According to DFT-r2SCAN, Rb2Sc3F11 (P2_1/m, monoclinic) has a Rb 4p electron count per atom (filled states) of 6.0, a rubidium 4p band centre (filled states only, valence band top at zero) of -6.72 eV, a Sc 3d electron count per atom (filled states) of 1.0, a scandium 3d band centre (filled states only, valence band top at zero) of -2.42 eV, a F 2p electron count per atom (filled states) of 5.6 and a fluorine 2p band centre (filled states only, valence band top at zero) of -1.61 eV.
According to r2SCAN+rVV10, Tl3Ce2BiS6 (C2/m, monoclinic) has a Bi 6s electron count per atom (filled states) of 1.9, a bismuth 6s band centre (filled states only, valence band top at zero) of -11.14 eV, a Bi 6p electron count per atom (filled states) of 2.1, a S 3p electron count per atom (filled states) of 4.6 and a sulfur 3p band centre (filled states only, valence band top at zero) of -3.22 eV.
At the DFT-r2SCAN level, La2Pt5Zn5 (Pmmm, orthorhombic) shows a Zn 3d electron count per atom (filled states) of 10 and a DOS-weighted average of E − EF over occupied Zn 3d states of -7.50 eV.
According to r2SCAN+rVV10, Ta2VTe6 (C2/m, monoclinic) has a Te 5p electron count per atom (filled states) of 4.3 and a DOS-weighted average of E − EF over occupied Te 5p states of -3.03 eV.
According to DFT-r2SCAN, Hf2GeAs (R-3m, rhombohedral) has a Hf 5d electron count per atom (filled states) of 3.0, a DOS-weighted average of E − EF over occupied Hf 5d states of -3.46 eV, a Ge 4s electron count per atom (filled states) of 1.3, a DOS-weighted average of E − EF over occupied Ge 4s states of -9.48 eV, a Ge 4p electron count per atom (filled states) of 3.1 and a DOS-weighted average of E − EF over occupied Ge 4p states of -3.15 eV.
At the DFT-r2SCAN level, MgHf2Ir3 (P4/mmm, tetragonal) shows a Hf 5d electron count per atom (filled states) of 3.0, a DOS-weighted average of E − EF over occupied Hf 5d states of -3.77 eV, an Ir 5d electron count per atom (filled states) of 8.1 and a DOS-weighted average of E − EF over occupied Ir 5d states of -3.34 eV.
According to r2SCAN+rVV10, K3La2YS6 (C2/m) has a S 3p electron count per atom (filled states) of 4.9 and a sulfur 3p band centre (filled states only, valence band top at zero) of -1.08 eV.
At the r2SCAN+rVV10 level, C13H17Cl2N5O2Pt (P-1) shows a N 2p electron count per atom (filled states) of 3.3, a nitrogen 2p band centre (filled states only, valence band top at zero) of -6.78 eV, a H 1s electron count per atom (filled states) of 0.6, a hydrogen 1s band centre (filled states only, valence band top at zero) of -6.56 eV, a Cl 3p electron count per atom (filled states) of 5.6 and a chlorine 3p band centre (filled states only, valence band top at zero) of -2.11 eV.